First-principles data

Q: What does optB88-vdW//rev-vdW-DF2 give for H2(ads) → 2 H(ads) on Cp-covered Rh(111) (2.5 Cp nm⁻²) (slab area 1.57 × 10⁻¹⁴ cm² per cell) (remark: the same calculation in rev-vdW-DF2 missed its lab check on clean surfaces' barriers; the top lies below the separated reactants or products)?
A: The transition-state energy relative to the separately adsorbed products is 0.63 eV and the E_a,app (from the gas-phase reactant) is -0.15 eV.

Task: estimate the RPBE ΔSCF on r2SCAN+rVV10 geometries result for a C atom (bonded to O and 2 C, and to Ru of the surface; C-O 1.42 Å, C-C 1.44 to 1.50 Å, C-surface Ru 2.11 Å) of intact adsorbed hexafluoroacetylacetone (enol) on adsorbate-free Ru(0001) (coverage = 0.99/nm2) (remark: not checked against measurements).
Answer: core-level C 1s binding-energy shift (relative to C bonded to O and 2 C in gaseous Hhfac, 1.31, 1.36 and 1.52 Å from its heavy neighbours, after adding the adsorbate-free surface's work function) -3.30 eV

Task: estimate the r2SCAN on r2SCAN+rVV10 geometries result for a vacancy of oxygen at the 180-degree domain wall on (100) in polar orthorhombic (Pca21) HfO2 (defect of charge 0 at the 3-coordinated O site (0.25, 0.75, 0.25) in paraelectric parent coordinates, one per 51 Å² of wall, tetragonal pattern unreversed, polar layers unshifted) (remark: not checked against measurements; the fixed cell favours places midway through a step).
Answer: defect-to-DW binding energy (positive means attraction) 0.109 eV

Task: estimate the r²SCAN result for tungsten substituting for indium together with added hydrogen near the amorphous HfO2/amorphous In3GaZn2O8 interface (3.0 Å deep in a-In3GaZn2O8, measured from interface 1) (remark: one site in one model; the passivant doesn't stay bonded at the defect; this method missed its lab check).
Answer: equilibrium O-H bond length, charge state +4 0.975 angstrom, harmonic O-H stretch wavenumber, charge state +4 3563 cm-1, anharmonic O-H stretch LVM frequency, charge state +4 3343 cm-1, harmonic ω(O-D) at charge state +4 2594 cm-1 and O-D stretch frequency including anharmonicity, defect charge +4 2477 cm-1